Computed values

At the PBEsol on HSE06 geometries level, a substitutional chromium impurity at the indium site (Cr_In) in bixbyite In2O3 in Ia-3, cubic (charge +2, spin 1/2, on the In site with 6 O at a mean 2.19 Å, about C2 symmetry, nucleus: In with 6 O at 2.10 to 2.47 Å, 3.46 Å from the atom with the most spin, mean of 2 alike) shows a quadrupole coupling eQVzz/h of ¹¹⁵In of -105 MHz and a net spin on the atom (in its Voronoi cell) of 0.001 electrons.